First-principles data

crystal & space group & case & method & remark & result \\
\hline
(OH + H)/Ge(100)-(2×1) with one pair on every dimer and all pairs oriented alike along the row & - & band of the symmetric Si-C stretch of CH3 bonded to Si (one mode per cell) at the reacting site after the step O-H* + SiMe3(NMe2) → O-SiMe3* + HNMe2, 1.3 nm² supercell & DFT (PBEsol) & the product may have lower forms & harmonic normal-mode frequency 619 cm^-1 \\
unimolecular decomposition of CHF2O(g) to HCOF(g) and F(g) & - & parent molecule: difluoromethoxy radical & ωB97M-V//ωB97X-D3(BJ) & not checked against measurements & bond dissociation energy (BDE) at 0 K 1.15 eV \\
gaseous MnMe(CO)4 & - & name: tetracarbonyl(methyl)manganese & ωB97M-V//ωB97X-D3(BJ) & - & E(anion, optimized) − E(anion, neutral geometry) -0.29 eV \\
amorphous phase of In-Ga-Zn-O with 2:1:1 cation stoichiometry & - & Ga atom (bonded to 4 O; 3.70 Å from the defect) at interstitial H (charge +1; as a hydroxyl; nearest metals Ga at 2.4 Å, In at 2.5 Å, Zn at 2.6 Å, In at 2.6 Å and Zn at 3.0 Å) & DFT (r2SCAN) & not checked against measurements; a learned potential made the glass; without the cell's charged background, about 0.2 eV higher per unit of positive charge; with the core hole its sign may differ & initial-state Ga 1s core-level binding energy shift relative to the Ga average in the defect-free film 0.05 eV; initial-state ΔBE(Ga 1s) vs. the same atom without the defect -0.13 eV \\
the gas-phase reaction TiCp2Cl2 + H2 → TiCpHCl2 + CpH & - & - & r2SCAN-D4//PBE0-D3(BJ) & not checked against measurements & ΔH_298K for the reaction 116.5 kJ mol⁻¹ \\
La2Si2O7 glass & - & reaction La-O + H2O → La-OH + H-O of one molecule with one La-O bond, arithmetic mean across 3 typical bonds & PBE0-D3(BJ) on r2SCAN+rVV10 geometries & barely checked against measurements; a learned potential made the glass; probably about 0.2 eV too low, to judge by coupled cluster on molecules; the search is unsure in glasses with a metal; many such bonds gave no path; at some sites the attacked bond doesn't fully break; at some sites a higher saddle may lie on the way & energy of the activated complex relative to the free gas and the bare glass 0.25 eV \\
bare Cu(111) slab & - & HfCl4 adsorbed on a full inhibitor layer of (dimethylamino)dimethyl(octyl)silane (bound by SiMe2(nOct)(NMe2) → SiC12H28N* + ½ H2; 1.3 per nm²), 1.48 nm² slab cell, gas phase at 10 Pa & transition-state theory on rev-vdW-DF2//r2SCAN+rVV10 & not checked against measurements; with estimated vibrations & log10 θ_mol,eq (fractional, non-reactive) at 250 °C -9.8 \\
α-cristobalite SiO2(101) with 4.9 single silanols per nm² & - & surface O atom (bonded to Si, and to Hf of the adsorbate; 0.2 Å below the adsorbate-free surface's top heavy atom) beside the adsorbed product of the step O-H* + HfCp2Cl2 → O-Hf(C5H5)2Cl* + HCl, coverage 0.61 per nm² & r2SCAN ΔSCF on r2SCAN+rVV10 geometries & its lab check passed, but had no case like this; the product may have lower forms & O 1s core-level binding energy (CLBE, from the surface's pre-adsorption vacuum level, aligned to one measured peak) 536.71 eV; O 1s core-level shift with respect to the substrate line -1.26 eV; initial-state O 1s chemical shift referenced to the substrate signal -0.44 eV; O 1s XPS shift due to final-state effects, measured from the substrate's own peak -0.82 eV \\
Mo & Im-3m & interstitial B at the 1/2⟨111⟩ 71° mixed dislocation, Burgers vector 1/2⟨111⟩, line along ⟨111⟩, glide plane (110), one defect per 8.1 Å of line & DFT (PBEsol) & - & B nearest-neighbour distance at the dislocation core 2.15 Å; Loewdin partial charge of the boron atom at the dislocation core -0.88 e; distance of the lowest-energy site from the dislocation core centre 1.5 Å; percentage excess in Voronoi volume at its preferred site in the pristine core 6.3 % \\
gaseous P(SH)⁺ & - & doublet, cation of: (sulfanyl)phosphorus & ωB97X-D3(BJ) & - & Hirshfeld charge of the phosphorus atom 0.56 e; Hirshfeld charge on the SH ligand 0.44 e; net Hirshfeld spin population at the P site 0.89; Hirshfeld spin population on the sulfanyl ligand 0.11 \\
gas-phase reaction ZrI4 → ZrI3 + I & - & - & a collision-limit estimate on r2SCAN-D4//PBE0-D3(BJ) & not checked against measurements & log10 of the upper limit to the high-pressure-limit rate constant (s⁻¹) at 200 °C -18.7; log10 of the upper limit to the high-pressure-limit rate constant (s⁻¹) at 300 °C -12.3; log10 of the upper limit to the high-pressure-limit rate constant (s⁻¹) at 400 °C -7.9 \\
gas-phase reaction ScCp2F → ScCp2 + F & - & - & a collision-limit estimate on CCSD(T)//PBE0-D3(BJ) & not checked against measurements & log10 of the upper limit to the high-pressure-limit rate constant (s⁻¹) at 200 °C -52.3; log10 of the upper limit to the high-pressure-limit rate constant (s⁻¹) at 300 °C -40.2; log10 of the upper limit to the high-pressure-limit rate constant (s⁻¹) at 400 °C -31.7 \\